First-principles data

1. LaSeO3H (space group P2_1/m): DFT (PBEsol) static dielectric constant 9.7
2. PdTa (space group P4/nmm), under biaxial strain of -3% in the (001) plane: DFT (PBEsol) frequency of the lowest Γ-point optical mode (negative values denote imaginary frequencies) 133.6 cm^-1